At the LDA level, the (010) surface of MgLa2PtO6 [P21/c] (11.3 Å film) (remark: doubtful: it includes the strain energy of another functional's geometry) shows a surface energy of 1.73 J/m². At the HSEsol level, the Sc4AsTe3(100) surface [#139] (11.4 Å film) (remark: doubtful: it includes the strain energy of another functional's geometry) shows a surface energy of 0.48 J/m².